| Crystal | System | Theory | Remark | Result |
|---|---|---|---|---|
| the reaction Mo(CH2CHCH2)Cp(CO)2* → Mo(CH2CHCH)Cp(CO)2* + H* on Mo(110) precovered with 4.6 H per nm² | 1.75 nm² cell | rev-vdW-DF2 | this method missed its lab check on clean surfaces' barriers | apparent activation barrier, referenced to the gas-phase reactant -4.55 eV; difference in gas-referenced transition-state energy between the covered and clean surfaces (covered − clean) -0.17 eV |
| the reaction Si2H6* → SiH3SiH2* + H* on Ru(0001) precovered with 5.9 O per nm² | 1.02 nm² cell | optB88-vdW//rev-vdW-DF2 | the same calculation in rev-vdW-DF2 missed its lab check on clean surfaces' barriers | apparent activation barrier, referenced to the gas-phase reactant -3.44 eV |